{"compound": "SrTe₃O₈", "space_group": "P4₂/m", "method": "DD-r2SCANH with spin-orbit coupling", "DD-r²SCANH direct–fundamental gap difference Eg,dir − Eg [eV]": 0.04}
{"compound": "GaSiAsSe", "space_group": "P-3m1", "method": "DD-r2SCANH with spin-orbit coupling", "DD-r²SCANH direct–fundamental gap difference Eg,dir − Eg [eV]": 0.38}
{"compound": "Cs₂In₂O₃", "space_group": "P2₁3", "method": "DD-r2SCANH with spin-orbit coupling", "DD-r²SCANH direct–fundamental gap difference Eg,dir − Eg [eV]": 0.00}
{"compound": "GaRhSe₃", "space_group": "R3m", "method": "DD-r2SCANH with spin-orbit coupling", "DD-r²SCANH direct–fundamental gap difference Eg,dir − Eg [eV]": 0.36}
{"compound": "FeHfTe", "space_group": "F-43m", "method": "DD-r2SCANH with spin-orbit coupling", "DD-r²SCANH direct–fundamental gap difference Eg,dir − Eg [eV]": 0.53}
{"compound": "Fe7Ga5Al19", "space_group": "Pm", "method": "DD-r2SCANH with spin-orbit coupling", "DD-r²SCANH direct–fundamental gap difference Eg,dir − Eg [eV]": 0.32}
{"compound": "famatinite Ga₀.₇₅Al₀.₂₅As", "method": "DD-r2SCANH with spin-orbit coupling", "DD-r²SCANH direct–fundamental gap difference Eg,dir − Eg [eV]": 0.00}
{"compound": "α-Bi₂O₂(SeO₃)", "method": "DD-r2SCANH with spin-orbit coupling", "DD-r²SCANH direct–fundamental gap difference Eg,dir − Eg [eV]": 0.07}
{"compound": "defect chalcopyrite CdGa₂Te₄", "method": "DD-r2SCANH with spin-orbit coupling", "DD-r²SCANH direct–fundamental gap difference Eg,dir − Eg [eV]": 0.04}
{"compound": "LaAlF₆", "space_group": "R-3m", "method": "DD-r2SCANH with spin-orbit coupling", "DD-r²SCANH direct–fundamental gap difference Eg,dir − Eg [eV]": 0.40}
{"compound": "PtSn₂O₆", "space_group": "P4₂/mnm", "method": "DD-r2SCANH with spin-orbit coupling", "DD-r²SCANH direct–fundamental gap difference Eg,dir − Eg [eV]": 0.00}
{"compound": "RbAu", "space_group": "Fm-3m", "method": "DD-r2SCANH with spin-orbit coupling", "DD-r²SCANH direct–fundamental gap difference Eg,dir − Eg [eV]": 0.00}
{"compound": "α-quartz-type BPO₄", "method": "DD-r2SCANH", "DD-r²SCANH direct–fundamental gap difference Eg,dir − Eg [eV]": 0.15}
{"compound": "t-AlF₃", "method": "DD-r2SCANH", "DD-r²SCANH direct–fundamental gap difference Eg,dir − Eg [eV]": 0.00}
{"compound": "TiSnF₆", "space_group": "Cc", "method": "DD-r2SCANH with spin-orbit coupling", "DD-r²SCANH direct–fundamental gap difference Eg,dir − Eg [eV]": 0.00}
{"compound": "TlPO3", "space_group": "P-421c", "method": "DD-r2SCANH with spin-orbit coupling", "DD-r²SCANH direct–fundamental gap difference Eg,dir − Eg [eV]": 0.08}
{"compound": "Pb₂GeS₄", "space_group": "P2₁", "method": "DD-r2SCANH with spin-orbit coupling", "DD-r²SCANH direct–fundamental gap difference Eg,dir − Eg [eV]": 0.21}
{"compound": "rhombohedral KNbO3", "space_group": "R3m", "method": "DD-r2SCANH with spin-orbit coupling", "DD-r²SCANH direct–fundamental gap difference Eg,dir − Eg [eV]": 0.91}
{"compound": "NaTlSe", "space_group": "P3m1", "method": "DD-r2SCANH with spin-orbit coupling", "DD-r²SCANH direct–fundamental gap difference Eg,dir − Eg [eV]": 0.30}
{"compound": "BiB₂S₄", "space_group": "P4/nnc", "method": "DD-r2SCANH with spin-orbit coupling", "DD-r²SCANH direct–fundamental gap difference Eg,dir − Eg [eV]": 0.08}
{"compound": "V₂Mo₃O₁₄", "space_group": "C2", "method": "DD-r2SCANH with spin-orbit coupling", "DD-r²SCANH direct–fundamental gap difference Eg,dir − Eg [eV]": 0.04}
{"compound": "In₄S₃", "space_group": "Pnnm", "method": "DD-r2SCANH with spin-orbit coupling", "DD-r²SCANH direct–fundamental gap difference Eg,dir − Eg [eV]": 0.00}
{"compound": "Bi2Ti2O7", "space_group": "Fd-3m", "method": "DD-r2SCANH with spin-orbit coupling", "DD-r²SCANH direct–fundamental gap difference Eg,dir − Eg [eV]": 0.00}
{"compound": "Ag2HgSiSe3S", "space_group": "Cm", "method": "DD-r2SCANH with spin-orbit coupling", "DD-r²SCANH direct–fundamental gap difference Eg,dir − Eg [eV]": 0.07}